DFT results

Calculations on NaScSeTe (R3m) with PBEsol (remark: doubtful) yield a relative permittivity ε_r (electronic contribution, averaged over directions) of 9.128 and a mean long-wavelength refractive index of 3.021.

With r2SCAN, we obtain for S2 Se4 V2 W1 (Cm) a mean density of states in a window of roughly ±0.2 eV centred on E_F of 0.207 states/eV per atom, an electron spin polarization in an energy window around E_F of -2.73 % and a largest local spin magnetic moment μ_spin of 1.111 Bohr magnetons.

With mBEEF, we obtain for Fe1 Mn1 Ni1 (I4mm) (on the lattice of FePdNi) a net magnetic moment μ of 2.46 μB/atom.

Calculations on LuScAsTe (R3m) with vdW-DF-C09 yield a mean density of states in a window of roughly ±0.2 eV centred on E_F of 0.486 states/eV per atom and an avg. Fermi velocity v_F of 3.892 10⁵ m/s.

Calculations on Cd1 Y1 Zn4 (P6/mmm) with PBEsol yield a bulk resistivity at room temperature of 26.4 μΩ-cm.

Calculations on SnNb2O6 (C2/c) (-3.6% uniaxial strain along [100], other dimensions held) with PBEsol yield a total (electronic + ionic) dielectric constant of 53.0.

With r²SCAN-L, we obtain for Ni1 Pt1 Sn2 (P-3m1) a volume of 19.0 Å^3/atom.

With HSE06, we obtain for Al1 As1 Ga5 Sb5 (P3m1) a ΔH_f of -0.28 eV/atom.

With SevenNet-0 (machine-learned potential), we obtain for Se1 Sn1 Sr1 Te1 (Pmm2) a G_Hill of 11.77 GPa, a Hill-averaged Young's modulus of 31.04 GPa, a Poisson's ratio (Hill) of 0.319, an aggregate compressional wave velocity V_P of 2.993 km s⁻¹, a polycrystalline shear wave velocity of 1.543 km s⁻¹ and an elastic-constant Debye temperature T_D of 157.7 K.

Calculations on Br4 Cl1 I1 Lu2 (P1) (on the lattice of In2IClBr4) with r²SCAN+D3(BJ) (remark: without LO-TO splitting) yield a highest-frequency Γ mode without LO–TO splitting of 247 cm⁻¹.

Calculations on Al3 Pt1 Zr2 (Cmmm) with PBEsol yield an incompressibility of 131 GPa.

With r2SCAN, we obtain for Rb2SeI4 (I4/mmm) a calculated density of 3.792 g/cm3, a mean NN distance of 3.106 Å, a unit cell dimension a of 8.292 Å, a c-axis lattice parameter of 9.651 Å and a mean distance d_avg of the 8 nearest atoms from the Rb site of 3.798 Å.

Calculations on Mo5 Ti1 (Cmmm) with HSE06 yield a minimum optical phonon frequency ω_min at the Γ point (imaginary modes negative) of 197.8 cm⁻¹.

Calculations on As3 Be2 P1 Sn2 (C2) with LDA yield a calculated bandgap energy of 0.68 eV.

Calculations on Ag1 Al4 Cu2 Ir1 (Cmm2) with r²SCAN+SOC yield a volume of 14.0 Å^3/atom.

Calculations on Hf3 O8 Sn1 (I-42m) with r2SCAN yield a volume of 11.2 Å^3/atom.

Calculations on trigonal silver dicyanamide (P3₁21) (+1% uniaxial strain along [1-100]) with LC-ωPBE+SOC yield a calculated minimum direct band gap of 9.695 eV.

Calculations on As1 Mg2 Ni4 P3 (Amm2) (+3.6% shear strain between [100] and [001]) with MACE-MPA-0 (machine-learned potential) yield a strain energy E_s of 0.215 meV/atom and a shear stress σ_s of 0.205 GPa.

Calculations on Ge2 Sb1 Ti3 Zr3 (P-62m) with MACE-MPA-0 (machine-learned potential) (remark: without LO-TO splitting) yield a highest-frequency Γ mode without LO–TO splitting of 272 cm⁻¹.

With MACE-MPA-0 (machine-learned potential), we obtain for Hf3 Mn1 O1 (Pm-3m) an aggregate compressional wave velocity V_P of 4.379 km s⁻¹, a polycrystalline shear wave velocity of 2.332 km s⁻¹ and an elastic-constant Debye temperature T_D of 300.4 K.

With r²SCAN+SOC, we obtain for F8 In1 Pt2 (C2/m) a calculated bandgap energy of 0.00 eV.

With PET-OMAD-S (machine-learned potential), we obtain for NiGe (nickel germanide) (P2₁3) an incompressibility of 144 GPa.

Calculations on Co1 Hf1 Ni1 Ti1 (Amm2) with PBEsol yield a volume of 14.3 Å^3/atom.

Calculations on Ag3 Pt1 (Pm-3m) (at 2 GPa) with SCAN (remark: doubtful) yield a mean density of states in a window of roughly ±0.2 eV centred on E_F of 0.264 states/eV per atom.

With MACE-MPA-0 (machine-learned potential), we obtain for C1 Ga1 Ta1 Ti1 (P-3m1) an incompressibility of 169 GPa.

Calculations on Bi1 O8 V1 Y2 (I-4m2) with r2SCAN (remark: doubtful) yield a direction-averaged hole mass m_h (harmonic mean) of 5.440 mₑ.

Calculations on Ce1 Cu1 O1 S1 (P4/nmm) with HSE06 yield a ΔH_f of -2.37 eV/atom.

With PET-MAD-S 1.6 (machine-learned potential), we obtain for In6N2P3As (P3m1) a G_Hill of 33.38 GPa, a Hill-averaged Young's modulus of 87.46 GPa, a C11 of 124.4 GPa, a C12 of 51.78 GPa, a C13 of 46.45 GPa and a C33 of 154.7 GPa.

With PBEsol, we obtain for Cd4 Mg1 O5 (I-4) (-0.75% uniaxial strain along [001]) a strain energy E_s of 0.074 meV/atom and an axial stress under uniaxial loading (tensile positive) of -0.203 GPa.

With r2SCAN, we obtain for Al3 In1 P2 Sb2 (R3m) (+0.5% biaxial strain in the (0001) plane) a strain energy E_s of 0.566 meV/atom and an avg. in-plane stress (+ = tension) of 0.689 GPa.

With rVV10, we obtain for Mo2 S8 Ta1 W1 (P3m1) (+0.5% biaxial strain in the (0001) plane) a volume of 19.1 Å^3/atom.

Calculations on SrPdH6 (R-3m) (-2.25% uniaxial strain along [0001]) with r2SCAN yield a total (electronic + ionic) dielectric constant of 12.5.